Calculated properties

At the r2SCAN level, C on Si's site with added H near the interface of SiO2 on Si0.75Ge0.25(001) strained to Si (3.5 Å into the Si0.75Ge0.25 from interface 1) (remark: one site in one model; shallow levels aren't counted) shows a stable charge with the Fermi level at the VBM of Si0.75Ge0.25 of 0.00 e and a stable charge with the Fermi level at the CBM of Si0.75Ge0.25 of -1 e.